Calculated properties

With derived from AMSET without the carriers' screening of phonons (r²SCAN's bands fitted to HSE06's, with spin-orbit coupling), and from the phonons' Boltzmann equation (r²SCAN+rVV10), we obtain for aluminium monotelluride [#194] a peak n-type ZT at 600 K with the lattice thermal conductivity scaled from 300 K of 0.226.
With derived from AMSET without the carriers' screening of phonons (r²SCAN's bands fitted to HSE06's, with spin-orbit coupling), and from the phonons' Boltzmann equation (r²SCAN+rVV10), we obtain for zinc-blende cadmium monosulfide a peak n-type ZT at 600 K with the lattice thermal conductivity scaled from 300 K of 0.0405.
With derived from AMSET without the carriers' screening of phonons (r²SCAN's bands fitted to HSE06's, with spin-orbit coupling), and from the phonons' Boltzmann equation (r²SCAN+rVV10), we obtain for zinc-blende BePo [F-43m] a peak n-type ZT at 600 K with the lattice thermal conductivity scaled from 300 K of 0.0871.
Calculations on PtK2S2 [#71] (temperature: 600, bands: hse06, carriers: electrons, doping: 19) with derived from AMSET without the carriers' screening of phonons (r²SCAN's bands fitted to HSE06's, with spin-orbit coupling), and from the phonons' Boltzmann equation (r²SCAN+rVV10) yield a peak n-type ZT at 600 K with the lattice thermal conductivity scaled from 300 K of 0.308.
With derived from AMSET without the carriers' screening of phonons (r²SCAN's bands fitted to HSE06's, with spin-orbit coupling), and from the phonons' Boltzmann equation (r²SCAN), we obtain for SnGeO4 [#65] a peak n-type ZT at 600 K with the lattice thermal conductivity scaled from 300 K of 0.0076.
With derived from AMSET without the carriers' screening of phonons (r²SCAN's bands fitted to HSE06's, with spin-orbit coupling), and from the phonons' Boltzmann equation (r²SCAN+U), we obtain for Ni3Ca2O8 [#12] a peak n-type ZT at 600 K with the lattice thermal conductivity scaled from 300 K of 0.0435.
Calculations on SrIn2As2 [P2/m] with derived from AMSET without the carriers' screening of phonons (r²SCAN's bands fitted to HSE06's, with spin-orbit coupling), and from the phonons' Boltzmann equation (r²SCAN) yield a peak n-type ZT at 600 K with the lattice thermal conductivity scaled from 300 K of 0.219.
Calculations on Pt3Ce3Sb4 [#220] with derived from AMSET without the carriers' screening of phonons (r²SCAN's bands fitted to HSE06's, with spin-orbit coupling), and from the phonons' Boltzmann equation (r²SCAN+rVV10) yield a peak n-type ZT at 600 K with the lattice thermal conductivity scaled from 300 K of 0.323.
With derived from AMSET without the carriers' screening of phonons (r²SCAN's bands fitted to HSE06's, with spin-orbit coupling), and from the phonons' Boltzmann equation (r²SCAN+rVV10), we obtain for MgHgCd2S4 [I-42m] a peak n-type ZT at 600 K with the lattice thermal conductivity scaled from 300 K of 0.178.